r2SCAN+rVV10 predicts that C10H7NO2 [P-1] has a ⟨q_Bader⟩(C) of 0.29 e, a ⟨q_Bader⟩(H) of 0.09 e, a ⟨q_Bader⟩(O) of -1.17 e and a ⟨q_Bader⟩(N) of -1.21 e.
r2SCAN meta-GGA predicts that Ti5CoGa4 [P4/mmm] has a maximum sphere-projected spin moment of 1.18 μ_B.
r2SCAN+rVV10 shifted to the HSE06 gap gives Ba₄Te₃Se [Cmmm] a long-wavelength refractive index of 2.30, a clamped-ion dielectric permittivity ε(∞) of 5.31, an index of refraction n for 589 nm light of 2.50, a static electronic birefringence of 0.002, a birefringence (λ = 589 nm) of 0.003 and a direct absorption onset at α = 1 μm⁻¹ of 2.69 eV.
r2SCAN shifted to the HSE06 gap predicts that Ba₂Mg₂GeSi [P6̄m2] has a real part of the refractive index at 589 nm with the electric field perpendicular to c of 3.30 and an index of refraction along c at a wavelength of 589 nm of 2.99.
r2SCAN meta-GGA predicts that VPd₃Pt₄ [I4/mmm] has a heat of formation of -0.28 eV atom⁻¹.
r2SCAN meta-GGA predicts that La₂In [Pnma] has a lanthanum 5d occupation number per atom of 2.2, a normalized first moment of the occupied La 5d projected density of states about E_F of -1.26 eV, a lanthanum 4f occupation number per atom of 0.1, a normalized first moment of the occupied La 4f projected density of states about E_F of -0.79 eV, an indium 5s occupation number per atom of 1.2 and a normalized first moment of the occupied In 5s projected density of states about E_F of -5.24 eV.
HSE06 hybrid DFT gives La₄CuZnRh₂O₁₂ [P1̄] a maximum magnitude of the atomic-sphere moment μ(Cu) of 0.79 μ_B and a maximum magnitude of the atomic-sphere moment μ(Rh) of 0.60 μ_B.
r2SCAN+rVV10 predicts that Y₆Bi₃Sb₂Te [C2/m] has a nearest-neighbour Y–Sb distance of 3.07 angstrom, a nearest-neighbour Y–Bi distance of 3.09 angstrom and a nearest-neighbour Y–Te distance of 3.14 angstrom.
r2SCAN meta-GGA predicts that cubic BaOsO₃ has an Im ε_inter at ħω = 3 eV of 0.65 and an Im ε_inter at ħω = 5 eV of 2.2.
r2SCAN meta-GGA predicts that La4CeN5 [I4] has a Drude plasma energy ħΩ_p of 2.38 eV, a root-mean-square Fermi velocity of 3.56 ×10⁵ m/s, a bulk resistivity × electron mean free path of 31.6 ×10⁻¹⁶ Ω m², a plasma frequency along the direction where it is lowest of 2.22 eV, a maximum plasma frequency of 2.67 eV and a resistivity × MFP along the best axis of 25.6 ×10⁻¹⁶ Ω m².
r2SCAN+rVV10 predicts that Y₃SnSe₂ [C2/c] has a L* (CIELAB colour) of 66, a redness (a*) of -1, a CIELAB b* of -1 and a CIELAB chroma of 2.
r2SCAN meta-GGA predicts that Rb₃ScNp₂O₉ [P3̄m1] has a heat of formation of -2.92 eV atom⁻¹.
r2SCAN meta-GGA gives La12Fe5C15 [P-62m] a maximum sphere-projected spin moment of 1.46 μ_B.
r2SCAN meta-GGA gives Ca5Ge2P6 [Pbam] an elastic stiffness C44 of 19.5 GPa, an elastic stiffness C55 of 31.3 GPa and an elastic stiffness C66 of 34.0 GPa.
r2SCAN+U predicts that V4OF11 [P1] has a shear modulus μ of 40.3 GPa, a modulus of elasticity of 83.1 GPa, a Poisson's ratio ν of 0.03, a mass density of 3.56 g/cm³, a bulk modulus of elasticity of 23.7 GPa and an A_U of 3.6.
r2SCAN+rVV10 gives C₁₁H₁₂Cl₂N₂OS₂ [P1̄] an energy above the hull (EAH) of 317 meV/atom, a crystal binding energy relative to isolated atoms of 4.56 eV atom⁻¹ and a mass density of 1.60 g/cm³.
r2SCAN meta-GGA gives EuAg2Al3 [P6/mmm] a resistivity–mean free path product along the worst axis of 19.5 ×10⁻¹⁶ Ω m².
r2SCAN meta-GGA gives Zn₂WMoN₄ [P6̄m2] an elastic stiffness C11 of 558 GPa, an elastic stiffness C12 of 206 GPa, an elastic stiffness C13 of 130 GPa, an elastic stiffness C33 of 508 GPa and an elastic stiffness C44 of 66.0 GPa.
r2SCAN meta-GGA predicts that Mg₄Rh₅In [P4/mmm] has a 450 nm reflectance of 51 %, a 550 nm reflectance of 54 %, a 633 nm reflectance of 57 % and a 650 nm reflectance of 57 %.
r2SCAN meta-GGA gives Nb2MnPt3 [Cmmm] a Drude plasma energy ħΩ_p of 4.09 eV, a root-mean-square Fermi velocity of 4.14 ×10⁵ m/s, a bulk resistivity × electron mean free path of 13.6 ×10⁻¹⁶ Ω m², a plasma frequency along the direction where it is lowest of 2.88 eV, a maximum plasma frequency of 5.05 eV and a resistivity × MFP along the best axis of 9.88 ×10⁻¹⁶ Ω m².
r2SCAN+U gives Hg₆Cr₂O₉ [P2₁2₁2₁] a heat of formation of -1.03 eV atom⁻¹.
r2SCAN+SOC predicts that KCuF₆ [R3̄m] has a spin-splitting energy ΔE (VB) of 0.00 meV, a coefficient α of the SOC-induced valence-band spin splitting of 0.00 eV Å, a spin splitting of the conduction band of 0.00 meV and a spin-splitting coefficient α for conduction electrons of 0.00 eV Å.
r2SCAN meta-GGA gives Ca₄MgGa [C2/c] an unscreened plasma energy of the conduction electrons of 2.89 eV, a smallest eigenvalue of the unscreened plasma frequency tensor of 2.04 eV, an energy of the lowest plasmon mode of 9.73 eV, a −ε_1/ε_2 at 633 nm of 1.3, a solar-weighted absorptance of an optically thick sample of 30 % and a luminous transmittance T_lum for a 10 nm thin film of 53 %.
HSE06 hybrid DFT gives BaFeH₂P₃O₁₁ [P1] a calculated bandgap of 3.95 eV.
r2SCAN shifted to the HSE06 gap gives CaYGa₃O₇ [Cmm2] a direct absorption onset at α = 1 μm⁻¹ of 4.98 eV, a calculated onset–gap separation (E_onset − E_gap) of 0.03 eV, a direct absorption onset at α = 10 μm⁻¹ of 5.70 eV, an optical absorption coefficient for vertical transitions at a wavelength of 589 nm of 0.00 per μm and an ideal solar cell efficiency η (thickness L = 0.5 μm, direct absorption) of 0.0 %.
r2SCAN meta-GGA predicts that Mg₄GaSn₂ [I4/mmm] has a Drude plasma energy ħΩ_p of 4.51 eV, a root-mean-square Fermi velocity of 8.54 ×10⁵ m/s, a bulk resistivity × electron mean free path of 22.7 ×10⁻¹⁶ Ω m², a plasma frequency along the direction where it is lowest of 3.20 eV, a maximum plasma frequency of 6.35 eV and a resistivity × MFP along the best axis of 13.5 ×10⁻¹⁶ Ω m².
r2SCAN meta-GGA gives SrB₂S₄ [Cc] a boron 2p occupation number per atom of 2.3, a sulfur 3p occupation number per atom of 4.5 and a normalized first moment of the occupied S 3p projected density of states about the VBM of -2.49 eV.
r2SCAN+rVV10 predicts that CaZn₃Sb₃ [P6₃/m] has a resistivity–mean free path product along the worst axis of 51.0 ×10⁻¹⁶ Ω m².
r2SCAN meta-GGA predicts that Mg2Ag4In3 [R-3m] has an Ag 4d projected DOS at the Fermi level (states/eV per Ag atom) of 0.033, an In 5s projected DOS at the Fermi level (states/eV per In atom) of 0.059 and an In 5p projected DOS at the Fermi level (states/eV per In atom) of 0.36.
r2SCAN meta-GGA gives Nb3Ru5B2 [P4/mbm] a heat of formation of -0.52 eV atom⁻¹.
r2SCAN meta-GGA gives Eu₃Ag₂ [P4/mbm] a nearest-neighbour Ag–Ag distance of 2.92 angstrom and a nearest-neighbour Eu–Ag distance of 3.28 angstrom.
HSE06 hybrid DFT gives C5H6N4O [P21/c] a calculated bandgap of 3.51 eV.